A Se dopant on an O site (site 2 of 4) in BiIO4 (space group Pca21, No. 29) (1 out of 16) was studied in HSE06+D3(BJ), where its calculated largest spacing between adjacent energy levels near the Fermi level equals 2.808 eV and its calculated gap between the highest occupied and lowest unoccupied levels equals 2.808 eV. Experimentally, undoped BiIO4 (Pca21) has an optical gap of 3.17 eV (powder, indirect, hydrothermal 72 h, 52 nm crystallites, diffuse reflectance Tauc plot).
Within DFT (r2SCAN), Ba2N2At (space group C2/c) is found to have a volume per atom of 28 Å3/atom.
SrAuZnSi2 (space group I-4m2) was studied in DFT (r2SCAN), where its heat of formation equals -0.5 eV/atom.
Within HISS, Na2LiTlCl6 (space group R3, No. 146) is found to have a calculated largest spacing between adjacent energy levels near the Fermi level of 4.599 eV and a calculated gap between the highest occupied and lowest unoccupied levels of 4.599 eV.
A neutral Bi interstitial in Ru2BiO6 (space group P-31m) (27-atom cell, from the pure elements) was studied in hybrid DFT (HSE06) (remark: doubtful: it includes the strain energy of another functional's geometry), where its defect formation energy equals -1.0 eV.
Within DFT-PBEsol, neutral interstitial B in TiCuAl6 (space group P4/mmm, No. 123) (32-atom simulation cell) is found to have a near-Fermi-level density of states (DOS, window half-width ≈ 0.4 eV) of 0.491 states/eV per atom.
Within DFT (r2SCAN), a Na dopant on a Si site in C40 tantalum disilicide (16.7% Na doping) is found to have an a-axis length of 4.858 Å, a unit-cell parameter c of 6.742 Å, a mean dopant-site bond length (CN = 14) of 2.934 Å and a ΔV_atom/V_atom of 6.605 %.
Within DFT-PBEsol, a Sn dopant on a Ga site in CaAg2Ga2 (space group I4/mmm, No. 139) (1 out of 18) is found to have a near-Fermi-level density of states (DOS, window half-width ≈ 0.4 eV) of 0.475 states/eV per atom.